First-principles data

cubic NdBi intermetallic [No. 225], (100) surface by RPBE -> adsorption energy of atomic hydrogen at the GGA-RPBE level 0.78 eV
(001) monoclinic Sr2Fe2Ge2N surface [No. 12] by RPBE -> adsorption energy of atomic hydrogen at the GGA-RPBE level 0.00 eV
hexagonal Lu3Ni2Ga4 intermetallic [No. 174] by RPBE -> adsorption energy of atomic hydrogen at the GGA-RPBE level -0.75 eV
hexagonal Cu3Sn intermetallic [No. 194], (10-10) surface by RPBE -> adsorption energy of atomic hydrogen at the GGA-RPBE level -0.11 eV, adsorption energy of atomic oxygen at the GGA-RPBE level 1.14 eV, difference in energy of adsorption (H minus O) at the GGA-RPBE level -1.25 eV
TiPdGe [Pnma], (210) surface by RPBE -> adsorption energy of atomic hydrogen at the GGA-RPBE level -0.37 eV
ZrGe [Pnma], (210) surface by RPBE -> adsorption energy of atomic hydrogen at the GGA-RPBE level 0.001 eV
Pb5TeO8 [P21/c], (100) surface by RPBE (remark: relaxed again to a volume 11% larger than its try's) -> adsorption energy of atomic hydrogen at the GGA-RPBE level -0.13 eV
hexagonal Li3Pd3Be2 intermetallic [No. 189], (10-10) surface by RPBE -> adsorption energy of atomic hydrogen at the GGA-RPBE level -0.28 eV, adsorption energy of atomic sulfur at the GGA-RPBE level -2.26 eV, difference in energy of adsorption (H minus S) at the GGA-RPBE level 1.98 eV
(111) spinel CoRh2O4 surface by RPBE -> adsorption energy of atomic hydrogen at the GGA-RPBE level -0.35 eV, adsorption energy of OOH calculated with the RPBE functional 2.967 eV, RPBE adsorption energy of H relative to that of OOH -3.31 eV
tetragonal CrPd6Te2 (chromium palladium telluride) [No. 119], (001) surface by RPBE -> adsorption energy of atomic hydrogen at the GGA-RPBE level 0.44 eV
orthorhombic Ni2HfSi (nickel hafnium silicide) [No. 62], (101) surface by RPBE -> adsorption energy of atomic hydrogen at the GGA-RPBE level -0.54 eV, adsorption energy of atomic sulfur at the GGA-RPBE level -2.44 eV, difference in energy of adsorption (H minus S) at the GGA-RPBE level 1.90 eV
orthorhombic BeHfTe (beryllium hafnium telluride) [No. 63], (010) surface, slab: large by RPBE -> adsorption energy of atomic hydrogen at the GGA-RPBE level 0.03 eV, adsorption energy of OOH calculated with the RPBE functional 4.514 eV, RPBE adsorption energy of H relative to that of OOH -4.49 eV
(100) A15 V3Pd surface [No. 223] by RPBE -> adsorption energy of atomic hydrogen at the GGA-RPBE level -0.78 eV
cubic Gd2Ru2O7 (gadolinium ruthenium oxide) [No. 227], (110) surface by RPBE -> adsorption energy of atomic hydrogen at the GGA-RPBE level -0.85 eV, adsorption energy of CH3 calculated with the RPBE functional 0.30 eV, RPBE adsorption energy of H relative to that of CH3 -1.14 eV
(001) tetragonal ZrGeTe surface [No. 129] by RPBE -> adsorption energy of atomic hydrogen at the GGA-RPBE level 0.91 eV
orthorhombic Sc3GeSe2 [No. 71] by RPBE -> adsorption energy of atomic hydrogen at the GGA-RPBE level 0.30 eV